DFT results

Compound; Space group; Case; Functional; Remark; Top optical phonon [cm⁻¹]
MgZnSeTe; Pmm2, orthorhombic; -; PBEsol; without LO-TO splitting; 284
chalcopyrite zinc silicon diarsenide; I-42d, tetragonal; -3% biaxial strain in the (001) plane, other dimensions held; PBEsol; without LO-TO splitting; 421